Calculated properties

Within r2SCAN, Al2S3 in R-3c is found to have an electronic permittivity by r2SCAN of 6.43.
Within r2SCAN, Ca5Al2Sb6 in Pbam is found to have an electronic permittivity by r2SCAN of 11.85.
BaY2F8 in C2/m was studied in r2SCAN, where its electronic permittivity by r2SCAN equals 2.45.
Mg3Nb6O11 in P-3m1 was studied in r2SCAN, where its electronic permittivity by r2SCAN equals 6.80.
LaTaN3 in P21/c was studied in r2SCAN, where its electronic permittivity by r2SCAN equals 10.16.
Within r2SCAN, Ag2ZnSiSeS3 in Cm is found to have an electronic permittivity by r2SCAN of 6.22.
Al2SiTe in I-42d was studied in r2SCAN, where its electronic permittivity by r2SCAN equals 9.71.
Within r2SCAN, BiGaO3 in Pcca is found to have an electronic permittivity by r2SCAN of 4.81.
MgBe2As2 in P-3m1 was studied in r2SCAN, where its electronic permittivity by r2SCAN equals 9.40.
double perovskite La2MgTiO6 was studied in r2SCAN, where its electronic permittivity by r2SCAN equals 4.82.
Within r2SCAN, ZrSiO4 in I41/amd is found to have an electronic permittivity by r2SCAN of 3.88. When it is measured, the electronic permittivity is 3.84 (zircon, at optical frequencies, approximate).
Within r2SCAN, Lu4Hf3O12 in P-1 is found to have an electronic permittivity by r2SCAN of 4.18.
Y4Te3Se2S2 in C2/m was studied in r2SCAN, where its electronic permittivity by r2SCAN equals 7.62.
Within r2SCAN, zircon-type TmVO4 is found to have an electronic permittivity by r2SCAN of 4.02.
Within r2SCAN, chalcopyrite ZnSiAs2 is found to have an electronic permittivity by r2SCAN of 10.98. When ZnSiAs2 (I-42d) is measured, the electronic permittivity is 10.475 (along c).
Within r2SCAN, Mg2GaSbN4 in Pmn21 is found to have an electronic permittivity by r2SCAN of 5.14.